Simulation summary

Calculations on the (110) surface of CoPtFeMn (P4mm) (6.1 Å film) with DFT (PBE) yield an average distance from each atom to its closest neighbor of 2.489 Å, a slab thickness d between the centres of the outermost atoms of 4.359 Å and a shortest nearest-neighbor distance of 2.326 Å.
With DFT (r2SCAN), we obtain for the (110) surface of SnPtZr (F-43m) (13.6 Å film) an average distance from each atom to its closest neighbor of 2.706 Å, a slab thickness d between the centres of the outermost atoms of 11.69 Å and a shortest nearest-neighbor distance of 2.595 Å.
With DFT (PBEsol), we obtain for the (111) surface of fluorite-type PtSn2 (Fm-3m) (14.9 Å film) an average distance from each atom to its closest neighbor of 2.764 Å, a slab thickness d between the centres of the outermost atoms of 13.03 Å and a shortest nearest-neighbor distance of 2.709 Å.
Calculations on the (100) surface of FeMnGe4 (I422) (8.8 Å film) with DFT (PBEsol) yield an average distance from each atom to its closest neighbor of 2.396 Å, a slab thickness d between the centres of the outermost atoms of 7.654 Å and a shortest nearest-neighbor distance of 2.348 Å.